Simulation summary

| Formula | Symmetry | lab value | Theory | Remark | E_f [eV/atom] |
|---|---|---|---|---|---|
| AgNCO | #11 | formation enthalpy -21.1 kcal/mol, or -0.229 eV/atom (cyanate, 298 K) | r²SCAN | doubtful: it includes the strain energy of another functional's geometry | -0.30 |
| CuGa₂AsSe₂ | #36 | - | MACE-MPA-0 (machine-learned potential) | - | -0.35 |
| SrMg₅Se₅S | #8 | - | PET-OMAD-S (machine-learned potential) | - | -1.40 |
| MgLa4Ru | F-43m | - | HSE06 | doubtful: it includes the strain energy of another functional's geometry | -0.26 |
| Zr₄NbN₄ | #87 | - | r2SCAN+D3(BJ)+SOC | doubtful: it includes the strain energy of another functional's geometry | -1.75 |
| ordered Rb₀.₅K₀.₅CuH₂ | #216 | - | PBEsol | - | -0.12 |
| AgCu₄ | #139 | - | HSE06 | doubtful: it includes the strain energy of another functional's geometry | 0.06 |
| Ni₆TiSi₄ | #187 | - | LDA | doubtful: it includes the strain energy of another functional's geometry | -0.68 |